Within DFT-r2SCAN, Pa2ZnSi3 (space group P-6m2) is found to have a field gradient Vzz (Zn) of -0.94 ×10²¹ V/m², a field gradient's asymmetry (Zn) of 0.00, a quadrupole coupling size (Zn) of 2.78 MHz and a highest NQR line (Zn) of 0.833 MHz.
BaCuMg3 (space group Pm-3m, cubic) was studied in DFT-r2SCAN, where its field gradient Vzz (Ba) equals 0.00 ×10²¹ V/m², its field gradient Vzz (Mg) equals -2.88 ×10²¹ V/m², its field gradient's asymmetry (Mg) equals 0.00, its quadrupole coupling size (Mg) equals 13.9 MHz, its highest NQR line (Mg) equals 4.16 MHz and its field gradient Vzz (Cu) equals 0.00 ×10²¹ V/m².
trirutile lithium hexafluorogermanate was studied in DFT-r2SCAN, where its field gradient Vzz (Li) equals 0.05 ×10²¹ V/m², its field gradient's asymmetry (Li) equals 0.41, its quadrupole coupling size (Li) equals 0.048 MHz, its highest NQR line (Li) equals 0.025 MHz, its field gradient Vzz (Ge) equals -1.43 ×10²¹ V/m² and its field gradient's asymmetry (Ge) equals 0.07.
InMg2Zn (space group Pmmm, orthorhombic) was studied in DFT-r2SCAN, where its field gradient Vzz (Mg) equals 0.17 ×10²¹ V/m², its field gradient's asymmetry (Mg) equals 0.00, its quadrupole coupling size (Mg) equals 0.827 MHz, its highest NQR line (Mg) equals 0.248 MHz, its field gradient Vzz (Zn) equals -0.71 ×10²¹ V/m² and its field gradient's asymmetry (Zn) equals 0.74.
Within r²SCAN+rVV10, ClFSeTl4 (space group P21/m, monoclinic) is found to have a field gradient Vzz (Se) of 3.06 ×10²¹ V/m², a field gradient's asymmetry (Se) of 0.77, a field gradient Vzz (Cl) of -1.53 ×10²¹ V/m², a field gradient's asymmetry (Cl) of 0.10, a quadrupole coupling size (Cl) of 3.02 MHz and a highest NQR line (Cl) of 1.51 MHz.
Within r²SCAN+rVV10, C12H22Br2 (space group C2/c, monoclinic) is found to have a field gradient Vzz (Br) of 71.2 ×10²¹ V/m², a field gradient's asymmetry (Br) of 0.04, a quadrupole coupling size (Br) of 531 MHz and a highest NQR line (Br) of 266 MHz.
Pt2S7Y2 (space group Fd-3m, cubic) was studied in DFT-r2SCAN, where its field gradient Vzz (Y) equals -5.13 ×10²¹ V/m² and its field gradient's asymmetry (Y) equals 0.00.
Within DFT-r2SCAN, Ag5MgSb (space group P4/mmm, tetragonal) is found to have a field gradient Vzz (Mg) of -0.25 ×10²¹ V/m², a field gradient's asymmetry (Mg) of 0.00, a quadrupole coupling size (Mg) of 1.22 MHz, a highest NQR line (Mg) of 0.366 MHz, a field gradient Vzz (Sb) of 7.69 ×10²¹ V/m² and a field gradient's asymmetry (Sb) of 0.00.
Within r²SCAN+rVV10, SnTaTe2 (space group P-6m2, hexagonal) is found to have a field gradient Vzz (Te) of 4.07 ×10²¹ V/m² and a field gradient's asymmetry (Te) of 0.00.
Within r²SCAN+rVV10, CuKRb4Sb2 (space group R-3m, rhombohedral) is found to have a field gradient Vzz (K) of -0.052 ×10²¹ V/m², a field gradient's asymmetry (K) of 0.00, a quadrupole coupling size (K) of 0.076 MHz, a highest NQR line (K) of 0.038 MHz, a field gradient Vzz (Cu) of -8.49 ×10²¹ V/m² and a field gradient's asymmetry (Cu) of 0.00.
Within r²SCAN+rVV10, C32H36FeN4 (space group P-1, triclinic) is found to have a field gradient Vzz (Fe) of 15.0 ×10²¹ V/m² and a field gradient's asymmetry (Fe) of 0.11.
Sr2CoWO6 (strontium cobalt tungstate) (space group P-1, triclinic) was studied in r²SCAN+U, where its field gradient Vzz (Sr) equals -2.95 ×10²¹ V/m², its field gradient's asymmetry (Sr) equals 0.52, its quadrupole coupling size (Sr) equals 21.8 MHz, its highest NQR line (Sr) equals 3.55 MHz, its field gradient Vzz (Co) equals 10.2 ×10²¹ V/m² and its field gradient's asymmetry (Co) equals 0.18.